Li2O2 in C2/m, #12, (110)-oriented surface, top layer Li, then O
functional: r2SCAN
tensile surface stress averaged over directions: 0.6 N/m